- rutile stannic oxide in P4$_2$/mnm, tetragonal, Ag on the Sn site ($\mathrm{Ag_{Sn}}$), charge 0, spin 1/2, about C2h symmetry, nucleus: Sn with 6 O at 2.02 to 2.07 Å, 3.74 Å from the atom with the most spin, mean of 2 alike: DD-PBE0 on HSE06 geometries (remark: the isotropic part lacks core polarization) Fermi contact term of the ¹¹⁹Sn hyperfine interaction 82.6 MHz, axial component b of the tin-119 hyperfine tensor (A∥ = A$_{iso}$ + 2b) -4.27 MHz